Computed values

## caesium magnesium chloride, film, in (112̄0) orientation,, slab thickness of about 7 Å, surface indexed in the ordered cell
DFT (PBE) results
lattice constant a: 6.261 Å
lattice constant b: 12.88 Å
mean distance to the nearest neighbour: 2.693 Å
height between the outermost atoms: 6.739 Å

## Ga2AlN2P in Cm, Cd substituting for Ga (site 2 of 4), 1 in 8
DFT (PBE) results
lattice constant a: 18.32 Å
lattice constant b: 3.340 Å
lattice constant c: 6.096 Å
mean distance from the doped site to its 4 nearest neighbours: 2.331 Å
change in volume per atom: 1.775 %

## SnGeSi₂O₈ in P1
DFT (PBEsol) results
remark: doubtful
lattice constant a: 4.998 Å
mean distance from Ge to its 4 nearest neighbours: 1.767 Å

## In₂NP in P3m1, C on the N site, substitution level 1/9
DFT (PBE) results
lattice constant a: 3.855 Å
lattice constant c: 6.511 Å
mean distance from the doped site to its 4 nearest neighbours: 2.249 Å
change in volume per atom: -0.190 %